Calculations on anatase HfO2 with DFT-PBEsol yield a relative energy (fluorite-type polymorph taken as zero) of -30.24 meV atom⁻¹.

With DFT-r2SCAN, we obtain for tetragonal ZrO2 a relative energy (fluorite-type polymorph taken as zero) of -29.52 meV atom⁻¹.